Calculated properties

the reaction CH3CH(CH3)OH* → CH3C(CH3)OH* + H* on Ir(111) precovered with 7.8 CO per nm², 1.03 nm² cell
functional: harmonic transition-state theory on RPBE//rev-vdW-DF2
remark: the layer rearranges into a higher form than its reference, and a lower one may exist; the barrier may be too high, as the path starts above the reactants' lowest state; the barrier may be too low, as DFT didn't follow the whole path; may be too fast, as any rise to the separated fragments isn't counted; the reactant is unbound in this method, so this means little
log10 k_fwd (s⁻¹) at 200 °C: 6.1
log10 k_fwd (s⁻¹) at 300 °C: 7.3
log10 k_fwd (s⁻¹) at 400 °C: 8.2

dissociation of acac* to CH3CCHC(CH3)O* + O* on the Ni2Al3(10-11) surface with Al termination, acac: acetylacetonate
functional: r²SCAN+rVV10//rev-vdW-DF2
remark: the same calculation in rev-vdW-DF2 missed its lab check
activation energy from the adsorbed reactant: 0.32 eV

amorphous oxide with a metal composition of In:Ga:Zn = 10:1:1, Zn atom (bonded to 4 O; to 5 O without the defect; 2.92 Å from the defect) at an O vacancy (charge +2; the missing O was bonded to 2 In and 1 Ga; nearest metals Ga at 2.1 Å, In at 2.4 Å, In at 2.4 Å, Zn at 2.9 Å and In at 3.5 Å)
functional: r²SCAN
remark: not checked against measurements; a learned potential made the glass; without the cell's charged background, about 0.2 eV higher per unit of positive charge; with the core hole its sign may differ
ΔEB(Zn 1s, initial state) with respect to the pristine-film Zn average: -0.51 eV
initial-state Zn 1s core-level binding energy shift relative to the same atom in the defect-free structure: -0.02 eV

α-cristobalite SiO2(101) with 4.9 single silanols per nm², band of the Si-O stretch of O bonded to Si and Sn (mixed with the Sn-O stretch of O bonded to Si and Sn; one mode per cell) at the reacting site after the step Sn-O-H* + HfCl4 → Sn-O-HfCl3* + HCl (earlier: SnCl4 binds at O-H and loses Cl as HCl, then H2O replaces the grafted group's Cl with OH, releasing HCl (three times)), 1.6 nm² cell
functional: PBEsol
remark: the product may have lower forms
mean length of the bonds involved in the stretch: 1.624 Å

O-site vacancy in 5:1 In:Hf amorphous oxide (cation atomic ratio), average over sites
functional: HISS
remark: a learned potential made the glass; not checked against measurements
lowest single-hop vacancy migration barrier, charge +2: 0.53 eV

Mo3Si (space group Pm-3n), silver diffusion via vacancies, on the Mo sublattice, in a pair with one Mo vacancy
functional: PBEsol on r²SCAN geometries
remark: not checked against measurements; an upper bound; activation energies built on it missed their lab check
energy barrier for migration parallel to [010]: 3.37 eV
upper bound on the 3D migration barrier: 3.62 eV
highest saddle-point energy for solute jumps, relative to the most stable solute–vacancy pair: 1.88 eV

(0001) surface of β-Si3N4 bearing 6.0 NH2 and 6.0 NH per square nanometer, band of the rock of CH2 bonded to C and Si (mixed with the rock of CH2 bonded to two C; one mode per cell) at the reacting site after the step N-H* + Si(nPr)(OMe)3 → N-Si(nPr)(OMe)2* + MeOH, 1.5 nm² supercell
functional: rev-vdW-DF2
remark: such values missed their lab check in r2SCAN+rVV10; the product may have lower forms
harmonic frequency: 668 1/cm

Si vacancy near the Al2O3/4H-SiC(0001) interface, interface 2: Al2O3 on C-face 4H-SiC(000-1), depth in SiC: 4.0 Å, nearest neighbors of site: 4 C
functional: TASK
remark: one site in one model; the defect moves or rebonds away from this site; includes a wider rearrangement of the stack; involves a charge that breaks a bond of the interface's own; not converged with the cell's size; the same calculation in HSE06 missed its lab check
Et − Ev (+2/-2), 4H-SiC: 0.69 eV
Et − Ev (-2/-3), 4H-SiC: 2.22 eV

Ge4SeS3 (space group P-1), tantalum interstitial, atomically ordered alloy
functional: DD-RSH-CAM
remark: this charge state isn't settled
d_min(Ta–S), q = -2: 2.50 Å

ML SnTe (structure type: SnS), at +2% strain along the zigzag axis with the other axis held, in a form with no polar shift, on the polar form's lattice
functional: LDA
remark: not checked against measurements; the gap closes, so it's sensitive to the k-mesh; it has no polar well
total energy with respect to the polar structure: 0.00 meV per 4-atom cell

C (space group Fd-3m), B on C's site next to Sn on C's site, charge 0, spin 1/2, about C3v symmetry, nucleus: C with 4 C at 1.51 to 1.56 Å, 4.37 Å from the atom with the most spin, mean of 3 alike
functional: HSE06
smallest-magnitude principal value of the ¹³C hyperfine tensor: 2.33 MHz
intermediate-magnitude principal value of the ¹³C hyperfine tensor: 2.51 MHz
A(¹³C) principal value (largest in magnitude): 7.09 MHz
core contribution to A_iso(¹³C): -1.33 MHz

gas-phase protolysis Cu(P(CH3)3)Cp + HCOOH → Cu(P(CH3)3)(HCOO) + CpH
functional: transition-state theory with Eckart tunneling on PBE0-D3(BJ)//ωB97X-D3(BJ)
remark: the same calculation in ωB97M-V missed its lab check on rates
log₁₀[k∞(100 °C)/(cm³ molec⁻¹ s⁻¹)]: -14.9
log₁₀[k∞(200 °C)/(cm³ molec⁻¹ s⁻¹)]: -14.7
log₁₀[k∞(300 °C)/(cm³ molec⁻¹ s⁻¹)]: -14.5
log₁₀[k∞(400 °C)/(cm³ molec⁻¹ s⁻¹)]: -14.4

reactant complex for gas-phase abstraction from Ta(CH3O)5 by CH3 to give Ta(CH3O)4(HCHO) and CH4, spin doublet
functional: PBE0-D3(BJ)//ωB97X-D3(BJ)
remark: not checked against measurements
H − H(separated reactants) at 298 K: -7.0 kJ/mol

HfO2/SiO2 gate stack on Si(001), added O atom (bonded to 2 Si at 1.61 Å with an angle of 166°; 6.5 Å into the Si from the Si/SiO2 interface at the channel's upper face) at interstitial O (charge 0; 6.5 Å into the Si from the Si/SiO2 interface at the channel's upper face) in a stack
functional: HSE06
remark: one small model of the interface
q_IAO(O) in the ground state: -0.92 e

HfZrO4 (space group Pc), Mg on Hf's site, polar orthorhombic phase, Hf and Zr in alternate (001) planes, charge -1, C1 symmetry, atom: the defect's Mg, with 7 O as neighbours
functional: r²SCAN
on-site force constant along the stiffest axis (all other atoms fixed): 9.99 eV/Å²
on-site IFC (intermediate axis, other atoms fixed): 7.14 eV/Å²
on-site IFC (softest axis, other atoms fixed): 5.47 eV/Å²

zinc-blende AlAs (space group F-43m), interstitial F, charge -1, no free-carrier scattering, 1e20 defects/cm³
functional: PBEsol (partly with r²SCAN force constants) + T-matrix and Boltzmann transport
remark: the same calculation in r2SCAN missed its lab check on dopants that give free carriers; the defect's scattering is probably a little low
lattice thermal conductivity κL at 300 K for a boundary mean free path of 20 nm: 6.17 W m-1 K-1
lattice thermal conductivity κL at 300 K for a boundary mean free path of 100 nm: 12.5 W m-1 K-1
lattice thermal conductivity κL at 300 K for a boundary mean free path of 1000 nm: 22.6 W m-1 K-1

indium zinc oxide (amorphous, 1 In per 2 Zn), O atom (bonded to 2 In and 2 Zn; 3.86 Å from the defect) at an O vacancy (charge +2; the missing O was bonded to 1 In and 3 Zn; nearest metals Zn at 2.5 Å, In at 2.8 Å, Zn at 2.9 Å, Zn at 3.0 Å and Zn at 3.1 Å)
functional: r²SCAN
remark: not checked against measurements; a learned potential made the glass; without the cell's charged background, about 0.2 eV higher per unit of positive charge; with the core hole its sign may differ
ΔEB(O 1s, initial state) with respect to the pristine-film O average: 0.42 eV
initial-state O 1s core-level binding energy shift relative to the same atom in the defect-free structure: 0.09 eV

gaseous Mo(NtBu)(NMe2)2, name: (tert-butylimido)bis(dimethylamido)molybdenum
functional: G0W0@ωB97X-D3(BJ)//ωB97X-D3(BJ)
remark: not checked against measurements; a ground state's spin is unsure
binding energy of occupied level 7, counted from the highest, with levels of like energy grouped: 12.1 eV
binding energy of occupied level 8, counted from the highest, with levels of like energy grouped: 12.1 eV
binding energy of occupied level 9, counted from the highest, with levels of like energy grouped: 12.4 eV
binding energy of occupied level 10, counted from the highest, with levels of like energy grouped: 12.9 eV
binding energy of occupied level 11, counted from the highest, with levels of like energy grouped: 13.0 eV
binding energy of occupied level 12, counted from the highest, with levels of like energy grouped: 13.3 eV

fluorine-terminated germanium (110) with one Ge-F bond per top-layer atom, etch step (*Ge)(*GeF)GeF2 + HF(g) → (*GeF)GeF3 + *GeH (HF breaking the Ge-Ge back bond; once the site has reacted with 1 F2), 1.36 nm² supercell
functional: transition-state theory on HSE06-D3(BJ)//r²SCAN+rVV10 with a ωB97M-V cluster correction
remark: r2SCAN+rVV10 missed its lab check on barriers
log10(r/s⁻¹) for barrier crossing per vacant site from the gas at 1 Torr and 25 °C: -13.0
log10(r/s⁻¹) for barrier crossing per vacant site from the gas at 1 Torr and 250 °C: -6.5
log10(r/s⁻¹) for barrier crossing per vacant site from the gas at 1 Torr and 600 °C: -2.9
log10 of the rate constant in s⁻¹ for reaction from the adsorbed state at 25 °C: -9.1
log10 of the rate constant in s⁻¹ for reaction from the adsorbed state at 250 °C: -0.2
log10 of the rate constant in s⁻¹ for reaction from the adsorbed state at 600 °C: 4.6

SrF2(111), reaction Sr(TMEDA)* + 2 F* → Sr vacancy + SrF2(TMEDA)(g) (TMEDA = tetramethylethylenediamine) at a top Sr atom (originally bonded to 7 F), 1.29 nm² cell
functional: ωB97M-V//r²SCAN+rVV10
remark: not checked against measurements
E_des(etch product): 6.33 eV

gas-phase dissociative ionization e⁻ + FeCpEt(CO)2 → FeCp(CO)2 + C2H5⁺ + 2 e⁻
functional: r²SCAN-D4//ωB97X-D3(BJ)
remark: not checked against measurements
thermochemical threshold at 0 K: 9.90 eV

an extra Pb atom in organosilicate glass (SiCOH) with CH2 as a quarter of its bridges, charge +1, Fermi level at mid-gap, mean over cells' lowest sites
functional: r²SCAN
remark: not checked against measurements; the glass is a bond-switching model
dissolution energy relative to bulk Pb: 2.24 eV
solution energy relative to an isolated Pb atom: -0.57 eV

transition state of the gas-phase addition Mo((CH3)3CN)2(N(CH3)2)2 + SiH4 → MoH(SiH3NC(CH3)3)((CH3)3CN)(N(CH3)2)2, reaction path with 2S+1 = 1
functional: ωB97X-D3(BJ)
Si-H distance (breaking bond): 1.60 Å
Mayer bond order of the breaking Si–H bond: 0.59
Mo-H distance (forming bond): 1.98 Å
Mayer bond order of the developing molybdenum–hydrogen bond: 0.28
Si-N distance (forming bond): 1.93 Å
Mayer bond order of the developing silicon–nitrogen bond: 0.63

borosilicate glass (Si30B8O72 model, Si:B = 15:4), reaction Si-O + NH3 → Si-NH2 + H-O of one molecule with one Si-O bond, at the bond giving the lowest saddle point located
functional: PBE0-D3(BJ) on r²SCAN+rVV10 geometries
remark: barely checked against measurements; the glass is a bond-switching model; probably about 0.2 eV too low, to judge by coupled cluster on molecules
activation energy Ea from the lowest-energy pre-reaction state at the bond: 0.57 eV

amorphous Ga2O3, O atom (neighbours Ga at 1.83 Å (which has 4 O), Ga at 1.85 Å (4 O), Ga at 1.85 Å (4 O)), pristine structure from quench run 8
functional: LAK ΔSCF on r²SCAN geometries
remark: not checked against measurements; a learned potential made the glass
EB(O 1s) − ⟨EB(O 1s, defect-free film)⟩: 0.64 eV

Ti(CH3)2Cp adsorbed on Si/Ti-terminated Ti5Si3(0001)
functional: r²SCAN+rVV10//rev-vdW-DF2
remark: the same calculation in rev-vdW-DF2 missed its lab check; run without spin, with rev-vdW-DF2's change with spin added; the program warned about an electronic state
formation energy w.r.t. Ti(s) + CH4(g) + H2(g): 3.95 eV

hexagonal GaN, complex of substitutional iron on the gallium site and substitutional silicon on the gallium site, charge 0, C1 symmetry, atom: the defect's Si, with 4 N as neighbours
functional: r²SCAN
on-site force constant along the stiffest axis (all other atoms fixed): 33.6 eV/Å²
on-site IFC (intermediate axis, other atoms fixed): 28.7 eV/Å²
on-site IFC (softest axis, other atoms fixed): 27.8 eV/Å²

H interstitial in amorphous Sn-Zn-O (Sn:Zn = 1:1), S3 (155-atom structural model)
functional: r²SCAN + transition-state theory
remark: a learned potential made the glass; not checked against measurements
ratio of proton to deuteron diffusion coefficients at 100 °C: 1.4
ratio of proton to deuteron diffusion coefficients at 200 °C: 1.4
ratio of proton to deuteron diffusion coefficients at 300 °C: 1.4
ratio of proton to deuteron diffusion coefficients at 400 °C: 1.5

cubic BN, substitutional silicon on the boron site, charge 0, spin 1/2, about C3v symmetry, nucleus: B with 4 N at 1.54 to 1.58 Å, 2.62 Å from the atom with the most spin, mean of 3 alike
functional: HSE06
remark: this charge is never the stable one; the cell is far too small for this state
¹¹B quadrupolar coupling constant CQ: 0.48 MHz
electric field gradient asymmetry parameter: 0.75
site spin magnetisation (Voronoi-cell integration): 0.010 electrons
p contribution to the site's PAW-sphere spin magnetisation: 0.004 electrons

gas-phase oxidative addition NbHCp2 + SiH2Cl2 → NbH2(SiHCl2)Cp2
functional: ωB97X-D3(BJ)
Nb partial charge in the first reactant (Hirshfeld scheme): 0.39 e
r(Si-H) for the reacting bond of reactant 2: 1.47 Å
MBO(Si–H) for the reacting bond in the second reactant: 0.94
Si Hirshfeld charge (reactant 2): 0.35 e

Al/Sc co-doped Hf0.5Zr0.5O2 (3.12/3.12 cat.%, antipolar o-phase, Pbca) with 1.56% of its O sites vacant for charge balance, zero stress, one Hf15Zr15AlScO63 special quasirandom structure (SQS)
functional: r²SCAN+rVV10
volume per cation site: 33.09 Å^3

indium gallium oxide (amorphous, 1 In per 5 Ga), Ga atom (bonded to 4 O; to 5 O without the defect; 3.31 Å from the defect) at an O vacancy with two H 3.9 and 4.1 Å away (charge 0; as two H on metals; the missing O was bonded to 3 Ga; the metals nearest to the vacant site are Ga at 2.1 Å, Ga at 2.1 Å, Ga at 2.8 Å, Ga at 2.9 Å and Ga at 2.9 Å)
functional: LAK on r²SCAN geometries
remark: such values missed their lab check; a learned potential made the glass; includes a lasting rearrangement of the glass
C_Q(⁷¹Ga): 19.5 MHz